[PBE0-D3(BJ)//ωB97X-D3(BJ)] gas-phase ligand exchange between Si(CH3)3(N(CH3)2) and AlCl3 to give SiCl(CH3)2(N(CH3)2) and Al(CH3)Cl2 (remark: not checked against measurements): heat of reaction ΔH at 298 K = 14.4 kJ/mol
[r2SCAN-D4//PBE0-D3(BJ)] gas-phase reaction Co(MeCp)(cod) + H2 → CoH(cod) + MeCpH, cod: 1,5-cyclooctadiene (remark: not checked against measurements; a ground state's spin is unsure): heat of reaction at 298 K (ΔH, negative if exothermic) = 249.0 kJ/mol
[CCSD(T)//ωB97X-D3(BJ)] homogeneous gas reaction in which HfCl4 and SiH2I2 swap ligands to yield HfCl3I and SiH2ClI (remark: not checked against measurements): heat of reaction ΔH at 298 K = 1.1 kJ/mol
[PW6B95-D3(BJ)//ωB97X-D3(BJ)] the gas-phase insertion Ni(tmeda)Cl2 + SiH2 → Ni(SiH2Cl)(tmeda)Cl, tmeda: tetramethylethylenediamine (remark: the same calculation in ωB97M-V missed its lab check on transition metals' reaction enthalpies): heat of reaction ΔH at 298 K = -216.3 kJ/mol
[PBE0-D3(BJ)//ωB97X-D3(BJ)] reaction SiH2Cl2(g) + Si2H6(g) → SiH3SiH2Cl(g) + SiH3Cl(g) (remark: not checked against measurements): heat of reaction ΔH at 298 K = 8.8 kJ/mol
[ωB97M-V//PBE0-D3(BJ)] gas-phase reaction Ba(acac)2 + H2O → Ba(OH)(acac) + Hacac, acac: acetylacetonato (remark: not checked against measurements): heat of reaction at 298 K (ΔH, negative if exothermic) = 105.9 kJ/mol, reaction Gibbs free energy at 298 K and 1 bar = 93 kJ/mol, reaction Gibbs free energy at 500 K and 1 bar = 82 kJ/mol, reaction Gibbs free energy at 700 K and 1 bar = 70 kJ/mol
[PW6B95-D3(BJ)//ωB97X-D3(BJ)] gas-phase oxidative addition of NH3 to Ru(tmm)(CO)2 to give RuH(NH2)(tmm)(CO)2, tmm: trimethylenemethane (remark: the same calculation in ωB97M-V missed its lab check on transition metals' reaction enthalpies; a species has a lower, rearranged form): heat of reaction ΔH at 298 K = 100.1 kJ/mol
[PBE0-D3(BJ)//ωB97X-D3(BJ)] homogeneous gas reaction in which Ir(CH2CHCH2)(CO)2 oxidatively adds SiH2Cl2 to afford Ir(CH2CHCH2)(SiH2Cl)Cl(CO)2 (remark: the same calculation in ωB97M-V missed its lab check on transition metals' reaction enthalpies): heat of reaction ΔH at 298 K = -33.9 kJ/mol